DFT results

pyroxene CaZnGe2O6, Al at the Ge position, at the defect's most favorable μ limit by r2SCAN with HSE06 band edges (remark: further charges may be stable) -> formation energy with Fermi level in mid gap 1.33 eV
CuNbO3 in P21/c, O vacancy, atomic position 4e: 0.25, 0.62, 0.01 by r2SCAN with HSE06 band edges (remark: further charges may be stable) -> transition level below conduction band (+2/0) 0.43 eV
Y5Ir2O12 in C2/m, (001) face, YO2 termination above 2 O, from the bulk band edges by HSE -> surface ionization energy 5.01 eV
Ni5Ir in Cmmm by r2SCAN + SOC -> magnetic anisotropy field 17 T
La3MnInS7 in P63 by r2SCAN + SOC -> orbital moments (spins along c, Mn) 0.007 μB, orbital moments (spins along a, Mn) 0.007 μB
LuOs2Al10 in Cmcm by r²SCAN -> quadrupole coupling size (Os) 103 MHz, highest NQR line (Os) 55.7 MHz
La2CuAu in Pmn21 by r²SCAN -> field gradient Vzz (Au) -23.1 ×10²¹ V/m², field gradient's asymmetry (Au) 0.38
SrMnGe2S6 in C2/c by r2SCAN + SOC -> orbital moments (spins along b, Mn) 0.006 μB, orbital moments (spins along [1 0 −0.27], Mn) 0.005 μB
CsCoUS3 in Cmcm by r2SCAN+rVV10 -> calculated whole band gap of the insulating spin 2.36 eV
TlDySe2 in R-3m, Pb on Tl's site by HSE (remark: 4f levels left out) -> transition level above valence band (+1/0) 1.24 eV, transition level below conduction band (+1/0) 0.46 eV, transition level above valence band (0/-1) 1.34 eV, transition level below conduction band (0/-1) 0.36 eV
Co2PdPtSi2 in P4mm by r²SCAN -> elastic constant (C33) 325 GPa, elastic constant (C66) 110 GPa
Ba2IrBiN in P4/mmm by r2SCAN+rVV10 -> quadrupole coupling size (Ir) 1241 MHz, highest NQR line (Ir) 621 MHz
Cu3GeO4 in Pmn21 by HSE -> calculated band gap 0.55 eV
indium phosphide (InP), Na at the In position by HSE (remark: further charges may be stable) -> transition level above valence band (-1/-2) 0.55 eV, transition level below conduction band (-1/-2) 0.87 eV
Ba6IrS2I3 in C2/m by r2SCAN+rVV10 -> band centre from the valence band top (filled shells, I 5p) -5.22 eV
Sr2AuZn4Sn3 in P-4m2 by r²SCAN -> field gradient Vzz (Au) -7.66 ×10²¹ V/m², field gradient's asymmetry (Au) 0.00
Ba2Mg2As3 in C2/m, conduction electrons by r2SCAN + SOC (remark: The undoped crystal's own electrons and holes change the coefficient by 10 μV/K or more up to 10¹⁸ per cm³ at 600 K and up to 10¹⁹ at 900 K, and the second set's often at heavier doping and lower temperature too. Those values hang on the gap, and on giving electrons and holes the same relaxation time. r2SCAN usually makes a gap too narrow) -> Seebeck coefficient at 300 K (doping 1e+21 per cm³) -8 μV/K
Y3IrO7 in Cmcm by r²SCAN -> field gradient Vzz (Ir) 21.6 ×10²¹ V/m², field gradient's asymmetry (Ir) 0.85, quadrupole coupling size (Ir) 426 MHz, highest NQR line (Ir) 237 MHz
SrN2O6(111)/Sb2TeSe2(0001) junction by r2SCAN+rVV10 -> interface dipole 0.46 eV
ordered In0.75Al0.25As in P-43m, As-on-Al antisite by HSE -> transition level above valence band (+2/+1) 0.48 eV, transition level below conduction band (+2/+1) 0.56 eV, transition level above valence band (+1/0) 0.81 eV, transition level below conduction band (+1/0) 0.23 eV
MnGaSe3 in Cmc21 by r2SCAN+rVV10 -> rms displacement along one axis at 298 K (Mn) 0.106 Å, rms displacement along one axis at 298 K (Ga) 0.112 Å, rms displacement along one axis at 298 K (Se) 0.110 Å
Er5Si3 on GaN(0001) by r²SCAN -> interface energy -0.01 J/m²
La3Re2O10 in C2/m by r2SCAN shifted to the HSE06 gap -> direct absorption at 589 nm 15 per μm
CaMn(PO4)2 in P-3 by r2SCAN + SOC -> orbital moments (spins along c, Mn) -0.015 μB, orbital moments (spins along a, Mn) -0.016 μB
Ag3SbS4 in Pmn21 by HSE06 + SOC -> undoped Seebeck coefficient (a, 600 K) -579 μV/K, undoped Seebeck coefficient (b, 600 K) -825 μV/K, undoped Seebeck coefficient (c, 600 K) -790 μV/K
Mg2FePt9 in P4/mmm by r2SCAN + SOC -> magnetic anisotropy constant -0.11 MJ/m³, magnetic anisotropy energy -0.12 meV per magnetic atom
Ag2HgGeSe2S2 in C2 by r2SCAN+rVV10 -> field gradient Vzz (Hg) 23.1 ×10²¹ V/m², field gradient's asymmetry (Hg) 0.70, quadrupole coupling size (Hg) 216 MHz, highest NQR line (Hg) 116 MHz
monoclinic strontium metaniobate, Mn at the Nb position, at (0.01, 0.53, 0.14), Wyckoff 4e, for the growth condition that minimizes the defect's E_f by r2SCAN with HSE06 band edges -> formation energy with Fermi level in mid gap 1.04 eV
TlTi2(PO4)3 in R-3c, at T = 300 K by r²SCAN -> lattice thermal conductivity within one 100 nm grain (c) 2.4 W/(m K)
WSb2O6 in P-1, W-on-Sb antisite, Wyckoff 2i, x = 0.38, y = 0.92, z = 0.33, growth conditions giving the defect its lowest formation energy by r2SCAN with HSE06 band edges (remark: further charges may be stable) -> formation energy with Fermi level at valence band top (charge +3) -3.73 eV, formation energy with Fermi level at valence band top (charge +2) -1.65 eV
Ni3Pt4Zn2 in C2/m by r2SCAN + SOC -> magnetic anisotropy constant 2.67 MJ/m³, magnetic anisotropy energy 0.67 meV per magnetic atom, magnetic anisotropy field 25 T, magnetic hardness parameter 6.82, bound on the energy product 14 kJ/m³
LaMnInS3 in P21/m by r²SCAN -> Neel temperature 46 K, mean field temperature 567 K